Within GGA-PBEsol, Ti3Ir2NiGa3 (P-62m) is found to have a density of states within about 0.4 eV of the Fermi level of 0.489 states/eV per atom, a shear modulus (Hill average) of 93.22 GPa, a Young's modulus (Hill average) of 240.3 GPa, an elastic constant C11 of 325.2 GPa, an elastic constant C12 of 143.3 GPa and an elastic constant C13 of 127.8 GPa.

Within DFT-LDA, a neutral Zr vacancy (17-fold site) in Zr5Sn3C (P63/mcm) (36-atom cell, from the pure elements) (remark: doubtful: it includes the strain energy of another functional's geometry) is found to have a defect formation energy of 4.3 eV.

a (100)-oriented Ag2 Au2 Sr1 surface (I4/mmm, no. 139) (t_film = 6.2 Å) was studied in r²SCAN, where its surface energy equals 0.9 J/m2.

a (11-20)-oriented Ag6 Cu1 surface (R-3m, no. 166) (t_film = 7.1 Å) was studied in BEEF-vdW (remark: doubtful: it includes the strain energy of another functional's geometry), where its surface energy equals 0.9 J/m2.

Within MACE-MPA-0 (machine-learned potential), Bi2 P1 Sn4 (R-3m, no. 166) is found to have a lowest optical phonon at the zone centre (negative if imaginary) of 37.78 cm⁻¹.

Within SevenNet-0 (machine-learned potential), a Mn_W center in Ir6 Nb1 W1 (P-6m2, no. 187) (sublattice concentration 1/6) is found to have a substitution energy of 0.4 eV.

a (110)-oriented Al1 Mo4 Nb5 surface (P4/mmm, no. 123) (t_film = 6.9 Å) was studied in HSE03, where its density of states within about 0.2 eV of the Fermi level equals 0.838 states/eV per atom.

Within GGA-PBEsol, Au3 Ba4 Zn1 (Pmm2, no. 25) is found to have a lattice constant a of 4.531 Å, a lattice constant b of 4.785 Å, a lattice constant c of 12.11 Å, a density of 7.622 g/cm³, a mean distance to the nearest neighbour of 3.113 Å and a mean distance from Au to its 2 nearest neighbours of 2.913 Å.

A Ti_Si center in gupeiite (Fe3Si) (sublattice concentration 1/8) was studied in mBEEF (remark: doubtful), where its density of states within about 0.4 eV of the Fermi level equals 0.788 states/eV per atom, its spin polarisation near the Fermi level equals -35.58 %, its net spin moment of the cell equals 48.13 μB and its largest spin moment on one atom equals 2.592 μB.

Bi substituting for Ge in YGeS (I4/mmm) (1 in 10) was studied in HSE (remark: doubtful: it includes the strain energy of another functional's geometry), where its substitution energy equals -0.3 eV.

A Br_Te center (site 5 of 6) in Cd5 Mg2 S1 Te6 (Cm, no. 8) (sublattice concentration 1/12) was studied in AM05 (remark: doubtful: it includes the strain energy of another functional's geometry), where its substitution energy equals 0.4 eV.

Within r²SCAN, ecandrewsite (ZnTiO3) is found to have a lattice constant a of 5.071 Å and a lattice constant c of 13.87 Å. In the lab, ZnTiO3 (R-3) shows a = 5.079, c = 13.927 Å (ilmenite).